Computed values

GGA-PBEsol gives GaHf₄N₂ (Cmcm) a modulus of rigidity (G) of 103 GPa and a modulus of elasticity of 263 GPa.
r2SCAN+U predicts that BaCF₂MnO₃ (P6₃/m) has a modulus of rigidity (G) of 33 GPa and a modulus of elasticity of 85 GPa.